Calculated properties

orthorhombic Rh₄SnBi(120) [Pmn2₁] by PET-MAD -> adsorption energy of whole CO2 by a learned potential, which relaxed the structures -0.50 eV